DFT results

1. CaPSe3 (space group P21/c, no. 14): HSE06 hybrid DFT theoretical minimum direct band gap 3.130 eV
2. BaAl2Te4 (space group P4/nbm, no. 125), (100) slab, film thickness 12.7 Å: HISS theoretical minimum direct band gap 2.951 eV
3. MgCu2Se2, (11-20) film, about 8 Å thick (on the ordered crystal's own axes), with S for the outermost Se: HSE12 theoretical minimum direct band gap 2.314 eV
4. InAl4P4As (space group Imm2, no. 44), (100) slab, film thickness 7.9 Å: HSE06 hybrid DFT theoretical minimum direct band gap 2.285 eV
5. InTiF5 (space group Imm2, no. 44), (010) slab, film thickness 13.4 Å: HSE12 theoretical minimum direct band gap 2.875 eV
6. Sc2InAlN4 (space group P4/mmm, no. 123), (110) slab, film thickness 11.1 Å: HSE06 hybrid DFT theoretical minimum direct band gap 1.509 eV
7. BaV2O6 (space group P21/c, no. 14), (010) slab, film thickness 5.3 Å: r2SCAN meta-GGA theoretical minimum direct band gap 3.122 eV
8. hexagonal BaBr2: DFT (PBEsol) theoretical minimum direct band gap 3.667 eV
9. Cd3S2Se (space group Cc, no. 9): HSE06 hybrid DFT theoretical minimum direct band gap 1.961 eV
10. InAl3As2Sb2 (space group R3m), (11-20) surface, 6.4 Å film: r2SCAN+D3(BJ)-ATM theoretical minimum direct band gap 0.551 eV
11. K2GeF6 (space group Fm-3m), (111) surface, 14.2 Å film: r2SCAN+rVV10 theoretical minimum direct band gap 7.455 eV
12. CdHg2Zn2Se5 (space group Imm2, no. 44), (010) slab, film thickness 8.3 Å: HISS theoretical minimum direct band gap 1.999 eV
13. Bi2Sb2S3Se3 (space group Pmc21, no. 26), isolated sheet, 2 layers thick: DFT (PBEsol) theoretical minimum direct band gap 1.075 eV
14. SnGeO3 (space group P21/c): vdW-DF3-opt2 theoretical minimum direct band gap 1.935 eV
15. ZrNiGe (space group Pnma), (010) surface, 3.9 Å film: HSE06 hybrid DFT (remark: doubtful) theoretical minimum direct band gap 0.569 eV
16. SiGe2N4 (space group P21/m, no. 11), (010) slab, film thickness 4.5 Å: r2SCAN meta-GGA theoretical minimum direct band gap 0.873 eV